Calculated properties

Within binary-encounter-Bethe (BEB) theory on G0W0 levels//ωB97X-D3(BJ), gaseous Mo(O)HCl (name: chlorohydridooxomolybdenum) (remark: not checked against measurements) is found to have a peak electron-impact total ionization cross section (TICS) of 10.1 Å² and an electron energy at the ionization cross section maximum of 76 eV.
a free-standing (101) slab of polar orthorhombic (Pca21) ZrO2 with 8 cation layers (P ∥ c, 1 H2O(ads) per face, 37 Å² cell) was studied in r2SCAN+rVV10 (remark: not checked against measurements; includes the effect of the field from its faces' net charge; it may have no barrier to the lower form; only metastable), where its E_rel with respect to the lowest minimum located for this film equals 56 meV per cation.
Within rev-vdW-DF2, the band of the C-C stretch of CH3 bonded to C (mixed with the N-C stretch of CH2 bonded to C and N; the 3rd highest in wavenumber of 3 such; 2 modes per cell) at the reacting site after the step Hf(NEtMe)4 → Hf(NEtMe)3* + NEtMe* on p(2×2) asymmetric-dimer phase of bare Si(100) (1.2 nm² supercell) (remark: not checked against measurements; the product may have lower forms) is found to have an out-of-plane IR intensity per cell of 17 km/mol.
The reaction NH2* + MeOH → OMe* + NH3 (surface group's replacement) on GaN(10-10) surface with one NH2 bonded to each topmost Ga atom and one H to each topmost N atom (0.99 nm² surface cell) was studied in RPBE//r2SCAN+rVV10 (remark: not checked against measurements), where its ΔE‡ relative to the adsorbed reactants equals 1.20 eV, its transition-state energy relative to the separated reactants equals 1.09 eV and its reverse energy barrier from the product state before desorption equals 1.20 eV.
Within r2SCAN on HSE06 geometries, a pair made of a substitutional S impurity at the P site and a P monovacancy in zinc-blende indium monophosphide (charge +1, spin 1/2, about C1 symmetry, nucleus: In with 4 P at 2.55 to 2.56 Å, 4.23 Å from the atom with the most spin) (remark: this charge is never the stable one; the isotropic part lacks core polarization; in a test radical the isotropic part was over 25% off the all-electron value) is found to have an isotropic hyperfine coupling constant a_iso for ¹¹⁵In of 120 MHz and an axial component of the ¹¹⁵In hyperfine tensor, (A∥ − a_iso)/2 of 7.22 MHz.
The band of the O-H stretch of weakly hydrogen-bonded OH bonded to Si (one mode per cell) at the reacting site before the step O-Ru(C5H5)* + H2O + H2O → O-Ru(OH)* + CpH + H2O (earlier: RuCp2 binds at O-H and loses Cp as CpH) on α-cristobalite SiO2(101) with a single-silanol density of 4.9 nm⁻² (1.6 nm² supercell) was studied in rev-vdW-DF2, where its d_avg of the bonds involved in the stretching mode equals 0.982 Å.
Zr_Si in RhSi(011) (MnP type, Si termination, depth 2.6 Å) (lattice parameters b < a < c) was studied in RPBE on rescaled rev-vdW-DF2 geometries (remark: the same calculation in rev-vdW-DF2 missed its lab check on pure metals; reference state: a whole plane shifted sideways, so it may depend on the slab's size), where its energy of segregation from the corresponding site 4.2 Å deep to this site (negative if favorable) equals -0.92 eV.
An ordered alloy formed by replacing 1 out of every 16 Mo atoms with Si in molybdenum (Im-3m) (neutral Mo15Si supercell, space group Pm-3m) was studied in DFT (r2SCAN) (remark: good to about 1 Å³), where its ΔV per Si atom vs. the undoped host equals -3.5 Å^3.
an adlayer of cod on Al/Cu-terminated η2-CuAl(001) (axes b < c < a) (1.48 nm² cell, cod: 1,5-cyclooctadiene) was studied in rev-vdW-DF2, where its electron work function at a surface coverage of 0.7 nm⁻² equals 4.24 eV, its adsorbate Bader charge, averaged over the adlayer, at 0.7 adsorbates/nm² equals -1.29 e, its electron work function at a surface coverage of 1.4 nm⁻² equals 4.37 eV, its adsorbate Bader charge, averaged over the adlayer, at 1.4 adsorbates/nm² equals -1.27 e, its electron work function at a surface coverage of 2.0 nm⁻² equals 4.46 eV and its adsorbate Bader charge, averaged over the adlayer, at 2.0 adsorbates/nm² equals -1.27 e.
Within DFT (r2SCAN), C on N's site next to interstitial H in BN (F-43m) (charge 0, Cs symmetry, local vibrational mode: the 2nd highest of 2, a bend or wag of H across its bond to C) is found to have a H→D isotope shift of the defect's harmonic vibrational frequency of -381.4 cm⁻¹, a harmonic H/D frequency ratio with the defect's H replaced by D of 1.276 and a harmonic vibrational frequency shift on substituting ¹³C for the defect's ¹²C of -2.7 cm⁻¹.
Within PBEsol + Landauer transport, Cu at the Σ5 (310)[001] symmetric tilt boundary in body-centred cubic W (taking the place of tungsten atoms, 3.15 solute atoms per square nanometre) (remark: the same calculation in r2SCAN missed its lab check on pure metals' clean boundaries; may not be converged) is found to have a Δγ_GB (specific resistance change from the clean GB) of 0.3 fΩ m², a resistance-area product of 1.32 fΩ m², a R̄ of 55.8 % and an area-normalised Landauer conductance, G/A of 0.4211 ×10¹⁵ S/m².
Within rev-vdW-DF2, CN adlayer on Al-terminated Ni2Al3(10-11) (1.21 nm² surface supercell) (remark: the surface itself rearranges; may be far too high, as forms that rebuild the surface were set aside) is found to have an electron work function at a surface coverage of 10.8 nm⁻² of 7.14 eV.
Within RPBE ΔSCF on r2SCAN+rVV10 geometries, an I atom (bonded to H, and to Ir of the surface) of intact adsorbed HI on bare Ir(111) slab (adsorbed at an areal density of 0.98/nm²) (remark: its lab check passed, but had no case like this; at best metastable, as a reacted form is lower) is found to have an E_B(I 3d5/2) (E_F = 0, calibrated to one experimental line) of 620.72 eV.
CH3OH(ads) → CH3O(ads) + H(ads) on Rh(211) at a Cl precoverage of 5.6 nm⁻² (1.07 nm² surface supercell) was studied in r2SCAN+rVV10//rev-vdW-DF2 (remark: the same calculation in rev-vdW-DF2 missed its lab check on clean surfaces' barriers; any barrier to entering the layer is left out; the slab's lower magnetic state isn't used), where its E_TS relative to the gas-phase reactant equals 0.08 eV.
Within DFT (r2SCAN), an O atom (bonded to 1 In, 1 Ga and 1 Zn; to 1 In, 1 Ga and 2 Zn without the defect; 2.23 Å from the defect) at an O vacancy with one H 3.2 Å away (charge -1; as H on metal; the missing O was bonded to 3 In and 1 Ga; the metals nearest to the vacant site are Zn at 1.4 Å, In at 1.8 Å, In at 2.3 Å, Ga at 3.0 Å and Ga at 3.5 Å) in amorphous InGaZnO4 of low density (5.53 g/cm³) (remark: not checked against measurements; a learned potential made the glass; metals trap two of the electrons, and in HSE06 such forms are almost never as stable as charge +1; includes a lasting rearrangement of the glass; without the cell's charged background, about 0.2 eV higher per unit of positive charge; with the core hole its sign may differ) is found to have an O 1s binding energy shift in the initial-state approximation, relative to the O mean in the pristine film of 0.17 eV and an initial-state ΔBE(O 1s) vs. the same atom without the defect of 0.30 eV.
Within BEEF-vdW on rev-vdW-DF2 geometries, an ordered monolayer of the phosphonic acid C6H2F5O3P (R-PO(OH)2 → RPO3H* + H*, R = pentafluorophenyl, H* on a surface anion) on clean AlN(10-10) surface (remark: not checked against measurements; a small difference, which magnifies errors; at one density or more, protons moved, so the layer isn't quite the equation's product; at one density or more, the molecules pull a cation off the surface, and may etch it) is found to have a reaction energy ΔE_r per molecule inserted into the monolayer (from 3.24 to 4.32 molecules/nm², negative if downhill) of -1.3 eV.
Ru diffusing by the vacancy mechanism in nickel monoaluminide (Pm-3m) (from substitutional Ru on the Al sublattice plus an Al vacancy, the most stable pair having Ru on an Ni site) was studied in RPBE on r2SCAN geometries (remark: the same calculation in r2SCAN missed its lab check; a lower, disordered structure isn't counted; an upper bound), where its diffusion activation energy at constant vacancy concentration equals 1.60 eV.
Within hybrid DFT (HSE06), a pair made of a substitutional Be impurity at the Ga site and an As monovacancy in zinc-blende gallium monoarsenide (charge +1, spin 1/2, about Cs symmetry, nucleus: Ga with 4 As at 2.45 to 2.48 Å, 4.04 Å from the atom with the most spin, mean of 2 alike) (remark: this charge is never the stable one; the isotropic part lacks core polarization) is found to have a ⁶⁹Ga principal hyperfine coupling constant (smallest in magnitude) of 55.4 MHz, a middle principal value of A(⁶⁹Ga) by magnitude of 56.5 MHz and a ⁶⁹Ga principal hyperfine coupling constant (largest in magnitude) of 69.0 MHz.
Within optB88-vdW//rev-vdW-DF2, the Si3H8* → SiH3SiH2* + SiH3* step on Si-terminated CoSi2(111) already holding 6.3 CH2CHCH2* per nm² (1.12 nm² surface supercell) (remark: not checked against measurements; the surface itself rearranges; the layer rearranges into a higher form than its reference, and a lower one may exist; the search may have missed a lower arrangement of the layer) is found to have a Δ_rE for separately adsorbed species of 1.24 eV.
Within hybrid DFT (HSE06), a substitutional Nb impurity at the Hf site in monoclinic hafnium(IV) oxide (charge state 0, total spin 1/2, approximate point group C1) is found to have a combined contribution of all hafnium atoms to the net spin magnetisation of 0.03 electrons, a combined contribution of all niobium atoms to the net spin magnetisation of 0.78 electrons and a combined contribution of all oxygen atoms to the net spin magnetisation of 0.19 electrons.
Within optB88-vdW//rev-vdW-DF2, the splitting of surface-bound SiCl3I into surface-bound SiCl3 and one iodine adatom on the nickel/silicon-terminated (010) face of NiSi (b the shortest axis, c the longest) (remark: not checked against measurements) is found to have a Δ_rE for separately adsorbed species of -1.37 eV.
a ferroelectric Pca2_1 Hf0.5Zr0.5O2(001) film sandwiched between W(110) electrodes under short-circuit conditions (8 cation planes thick, ordered alloy, bcc W strained to fit the film, abrupt single-domain model, polarization counted from cubic fluorite, with 1/2 O removed for each outermost cation at its top interface, polarized toward the top interface) was studied in RPBE on r2SCAN+rVV10 geometries (remark: not checked against measurements), where its out-of-plane internal field E_int in the film (positive if parallel to the polarization) equals -1.7 MV/cm.
The reaction N-H* + Ge(NMe2)4 → N-Ge(NMe2)3* + HNMe2 (first ligand exchange) on β-Si3N4(0001) functionalized with 6.0 NH2 and 6.0 NH per square nanometer (1.50 nm² surface cell) was studied in r2SCAN+rVV10 (remark: not checked against measurements), where its energy of adsorption of the unreacted species (exothermic taken as negative) equals -0.76 eV, its net energy change from isolated reactants to isolated products equals -0.31 eV, its overall reaction energy at the most favourable site found (isolated reactants → isolated products) equals -0.44 eV, its reaction energy ΔE from non-interacting reactants to adsorbed products, desorption not included equals -0.78 eV and its ΔE_des (gaseous product) equals 0.48 eV.
A surface O atom (bonded to 4 La; 0.9 Å below the adsorbate-free surface's top heavy atom) beside reacted SiMe3Cl (split into C3H9Si (on O) and Cl (on La)) on bare hexagonal La2O3(0001) surface (adsorbed at an areal density of 0.83/nm²) was studied in r2SCAN ΔSCF on r2SCAN+rVV10 geometries (remark: its lab check passed, but had no case like this; the substrate's O line converged slowly; other products may be lower; a little less sure, as it converged slowly), where its O 1s binding energy shift relative to the substrate peak equals -0.09 eV and its core-hole screening contribution to the O 1s BE shift relative to the substrate signal equals 0.13 eV.
Within hybrid DFT (HSE06), Mo on Ti's site in rutile TiO2 (P42/mnm) (net spin 2 μB at charge 0 and 3 μB at charge -1, in a metastable form at charge 0) (remark: depends on the cell's size; such energies were too low in their lab check) is found to have a vertical defect-to-conduction-band transition energy, initial charge -1 of 1.40 eV.
Dissolved Rh in NbN (P-6m2) (rich limits set by the pure elements or spontaneous vacancies, ignoring other compounds) was studied in RPBE on r2SCAN geometries (remark: the same calculation in r2SCAN missed its lab check), where its activation energy for Nb-vacancy-mediated diffusion at equilibrium under Nb-rich conditions, referenced to the most stable site equals 5.00 eV and its Q (V_Nb mechanism, equilibrium, N-rich, from the most stable site) equals 3.09 eV.
Within r2SCAN molecular dynamics, the recoil ejection of AlCl from the surface of initially bare α-Al2O3(0001), then modified (O replaced by 2 Cl: 2.9 per nm²) (kick along the outward normal to the group fragment of 1 Al and 1 Cl as a whole, which has 2 Al-O and 2 Al-Cl bonds to the surface and whose Al lies 1.64 Å below the highest atom, 1.37 nm² cell at 0 K) (remark: not checked against measurements) is found to have a kinetic energy left in the outward centre-of-mass motion of AlCl3 once free of the surface, estimated for a recoil of 11.55 eV of 1.64 eV and a kinetic energy left in the outward centre-of-mass motion of AlCl3 once free of the surface, estimated for a recoil of 14.44 eV of 3.62 eV.
Within optB88-vdW//rev-vdW-DF2, the reaction Ru(PhEt)(chd)* → Ru(PhEt)* + chd* on Ru(10-15) precovered with 5.9 NH per nm² (1.69 nm² cell, PhEt: ethylbenzene, chd: 1,3-cyclohexadiene) (remark: the same calculation in rev-vdW-DF2 missed its lab check on clean surfaces' barriers; a bond is so stretched that an adsorbate may be little more than its pieces; the layer rearranges into a higher form than its reference, and a lower one may exist; an adsorbate's ring lies on the surface, and has nearly left its metal; it may split as it lands; the search may have missed a lower arrangement of the layer; no saddle, as the path falls straight to the products; the top lies below the separated reactants or products) is found to have an E_max(proposed path) − E(adsorbed reactant) of -0.07 eV.
Within r2SCAN+rVV10, a ZrSSe (S-Zr-Se from the bottom) on PtSe2 bilayer sliding from AbC AcB to AbC BaC stacking (site order bottom to top, uppercase = anion, coherently strained layers) (remark: not checked against measurements) is found to have a cell parameter a of 3.709 Å, an equibiaxial strain in the PtSe2 layer of 0.59 %, an equibiaxial strain of the ZrSSe layer, stacked S-Zr-Se from the bottom of -0.65 %, a lone-ZrSSe-layer potential step magnitude on this lattice of 0.059 V, a change in the electrostatic potential jump, upper minus lower vacuum of -92.1 mV and an out-of-plane 2D switchable polarisation (magnitude of ΔP_z/2) of 0.408 pC/m.
Within DFT (r2SCAN), a freestanding 1.05-nm-diameter nanowire oriented along the [010] direction of iridium monosilicide (Pnma) (wire stoichiometry Ir10Si10, 20 atoms in the 1D unit cell) (remark: magnetic here, unlike the bulk, perhaps spuriously; functionals differ widely on its moments; its moments gain little, and may vanish with more k-points) is found to have a g(E_F), electronic density of states per atom at the Fermi level of 0.522 states/(eV atom).
A B interstitial defect in BiSbTe3 (P2/m) (alloy with ordered site occupancies) was studied in DD-RSH-CAM, where its nearest-neighbour distance d_NN of B (neighbour: Sb), charge +3 equals 2.27 Å and its nearest-neighbour distance d_NN of B (neighbour: Te), charge +1 equals 2.29 Å.
the HfF3-NHHf(OH)3 + H2O reaction (aq, Hf–N cleavage, cluster model of oxidized Hf nitride surface) (microsolvated by 3 additional waters, hydrolysis in pure water) was studied in r2SCAN-D4/SMD//B3LYP-D4 (remark: this method missed its lab check; the metal has fewer neighbors than in many solids, so may react far more easily than its film; the metal may hold too few waters; ωB97M-V's barriers on metals are below measured ones; forms with a further bridge, which can be much lower, were left out), where its effective activation Gibbs energy at 25 °C (maximum rise above the lowest preceding minimum, reactants included) equals 57.2 kJ mol⁻¹ and its base-10 logarithm of the per-bond Eyring rate (s⁻¹) in neat water at 25 °C equals 2.8.